Simulation summary

Q: What does DD-r²SCANH with spin-orbit coupling give for orthorhombic SrThO$_3$ (Pnma, no. 62)?
A: The calculated energy band gap is 6.2 eV.

Q: What does r²SCAN+rVV10 give for monoclinic Ag$_2$AuSI (P2$_1$, no. 4) (no spin)?
A: The V/N is 25 Å3/atom.

Q: What does r²SCAN+rVV10 give for monoclinic ZnMnPN$_3$ (P2$_1$, no. 4)?
A: The V/N is 11 Å3/atom.

Q: What does r2SCAN give for cubic Cs$_2$ZrF$_6$ (Fm-3m, no. 225)?
A: The centroid of the occupied Cs p-projected density of states is -3.91 eV.

Task: estimate the r²SCAN+U result for monoclinic CoF$_3$ (C2/c, no. 15) (element: Li).
Answer: average binding energy of interstitial Li 4.85 eV/atom, average open-circuit voltage (OCV) for Li insertion 4.85 V, ΔV/V$_0$ on Li insertion 6.0 %, inserted Li per f.u. 0.5 and energy of the Li-filled structure relative to competing phases 36 meV per atom

Q: What does PBE give for Ni6Ge2Si (P-62m)?
A: The calculated energy band gap is 0.0 eV.

Task: estimate the r²SCAN+rVV10 result for CsInSn2Te6 (P1).
Answer: V/N 39 Å3/atom

Q: What does r²SCAN+rVV10 give for monoclinic Sr$_4$PbO$_5$ (C2/m, no. 12)?
A: The crystal density is 6.21 g/cm^3, the energy above the lowest-energy combination of other phases is 23 meV per atom and the cohesive energy E$_c$ is 5.18 eV/atom.